Simulation summary

Compound & Symmetry & System & lab value & Theory & Remark & Result \\
\hline
AlN(0001) surface terminated by NH₂ on three quarters of the top Al and by NH₃ on the remaining quarter & - & reaction N-H* + MoO2Cl2 → N-MoO2Cl* + HCl, 1.00 nm² cell, gas at 10 Pa & - & transition-state theory on r2SCAN+rVV10 & not checked against measurements; other bonds change too; the adsorbed by-product has given its proton to another atom; the polar slab has an unscreened field & k_B T² d ln k_des/dT for the gaseous product at 250 °C 0.81 eV; lg(A/s⁻¹), desorption of the gaseous product, T = 250 °C 16.6; decadic logarithm of the rate constant for release of the gaseous product from the surface in s⁻¹ at 250 °C 8.8 \\
low-density non-crystalline InGaZnO₄ (mass density 5.53 g/cm³) & - & O atom (bonded to 1 Ga and 2 Zn; 2.67 Å from the defect) at interstitial H (charge -1; as a hydroxyl; nearest metals Ga at 2.2 Å, Zn at 2.4 Å, In at 2.7 Å, Ga at 2.8 Å and Zn at 2.9 Å) & - & HSE06 on r2SCAN geometries & such values missed their lab check; a learned potential made the glass; metals trap two of the electrons, and in HSE06 such forms are almost never as stable as charge +1; includes a lasting rearrangement of the glass & C_Q (e²qQ/h) of ¹⁷O 4.50 MHz \\
HfO₂(1̄11) (monoclinic, clean surface) & - & band of the rock of CH3 bonded to Si (mixed with the antisymmetric Si-C stretch of CH3 bonded to Si; the 3rd highest in wavenumber of 3 such; 3 modes per cell) at the reacting site after the step SiMe3(NMe2) → SiMe3* + NMe2*, 1.3 nm² cell & - & r2SCAN+rVV10 & not checked against measurements; the product may have lower forms & infrared intensity per cell for polarization perpendicular to the surface 0.2 km/mol \\
orthorhombic YNiGa₄ & Cmcm & r2SCAN structure, axes a < c < b & - & DFT (PBEsol) & - & average Fermi velocity 6.99 ×10⁵ m/s \\
tetragonal Hf₂Si & I4/mcm & (101) top surface, current in that plane and perpendicular to [11-1], single crystal with fully diffuse surfaces & - & r2SCAN + a Boltzmann size-effect model & not checked against measurements; its bulk resistivity comes from a calculation that missed its lab check & 295 K resistivity of a square nanowire, 5 nm × 5 nm cross-section 97.1 micro-ohm cm; 295 K resistivity of a square nanowire, 10 nm × 10 nm cross-section 63.6 micro-ohm cm; 295 K resistivity of a square nanowire, 20 nm × 20 nm cross-section 46.6 micro-ohm cm \\
diamond cubic Si & - & point defect F_Si & - & HSE06 hybrid DFT & - & most positive stable charge state 1 e; lowest value of q among the stable charge states -1 e \\
B20 PtAl & - & - & formation enthalpy = -47.95 kcal/mol, or -1.04 eV/atom (298 K) & rev-vdW-DF2 & - & E_f -1.04 eV per atom \\
Al–Br scission in adsorbed Al(N(CH₃)₂)2Br yielding surface-bound Al(N(CH₃)₂)2 and Br fragments on Al-terminated γ-TiAl(110) & - & - & - & harmonic transition-state theory on r2SCAN+rVV10//rev-vdW-DF2 & the same calculation in rev-vdW-DF2 missed its lab check on barriers; the slab's lower magnetic state isn't used & log10 of the rate constant of the forward reaction in s⁻¹ at 200 °C 8.8; log10 of the rate constant of the forward reaction in s⁻¹ at 300 °C 9.5; log10 of the rate constant of the forward reaction in s⁻¹ at 400 °C 10.0; common logarithm of the rate constant of the back reaction in s⁻¹ per site, at 300 °C and unit coverages 11.2; log10 of the fraction of gas-phase collisions with the surface that lead to reaction at 300 °C 0.0 \\
gaseous AlMe2(PH3)⁻ & - & anion of: dimethyl(phosphine)aluminium & - & ωB97M-V//ωB97X-D3(BJ) & - & lowest-energy spin multiplicity 1 \\
HF/Rh(111) & - & - & - & rev-vdW-DF2 & this method missed its lab check & adsorption energy ΔE_ads (exothermic negative) -0.19 eV \\
isolated neutral Ir–Hg atom pair & - & lowest electronic state found, relative to the separate atoms & - & scalar-relativistic LDA & not checked against measurements & V(r = 1 Å) 344.9 eV; V(r = 1.1 Å) 217.8 eV \\
amorphous In-Ga-Zn oxide (In:Ga:Zn = 2:1:3) & - & O atom (bonded to 1 In, 1 Ga and 1 Zn; 2.94 Å from the defect) at an O vacancy holding one H (charge +1; as H on metal; the missing O was bonded to 1 In, 2 Ga and 1 Zn; nearest metals Ga at 1.8 Å, Zn at 2.0 Å, Ga at 2.3 Å, In at 2.6 Å and In at 3.3 Å) & - & HSE06 on r2SCAN geometries & such values missed their lab check; a learned potential made the glass; the sign means little, as η is near 1 & C_Q (e²qQ/h) of ¹⁷O -4.71 MHz \\
the gas-phase ion-pair formation e⁻ + SiHFClI → SiHFI⁺ + Cl⁻ + e⁻ & - & - & - & r2SCAN-D4//ωB97X-D3(BJ) & not checked against measurements & thermochemical threshold at 0 K 8.92 eV \\
Y,Ga-codoped polar orthorhombic (Pca2_1) Hf₀.₅Zr₀.₅O₂ with Y on 6.25% and Ga on 6.25% of the cation sites and compensating vacancies on 3.12% of the O sites & - & stress-free, one quasi-random Hf14Zr14Y2Ga2O62 cell, uniform polarization reversal with oxygen crossing the cation planes, through Pbcm & - & r2SCAN+rVV10 & - & transition-state volume per cation 33.04 Å3; computed band gap (at the transition state) 4.04 eV \\
amorphous Ga2O3 & - & O atom (bonded to 3 Ga; 2.64 Å from the defect) at an O vacancy holding one H (charge +1; as H on metal; the missing O was bonded to 3 Ga; nearest metals Ga at 1.7 Å, Ga at 2.5 Å, Ga at 2.6 Å, Ga at 3.6 Å and Ga at 3.6 Å) & - & HSE06 on r2SCAN geometries & such values missed their lab check; a learned potential made the glass; includes a lasting rearrangement of the glass & C_Q (e²qQ/h) of ¹⁷O 6.52 MHz \\
bare W(110) & - & reaction Et2S → C2H5S* + C2H5* (Et2S = diethyl sulfide), 1.13 nm² cell & - & optB88-vdW//r2SCAN+rVV10 & r2SCAN+rVV10 missed its lab check on barriers & ΔE‡ (from the adsorbed state) 0.86 eV; E_TS − E(separated reactants) -1.24 eV \\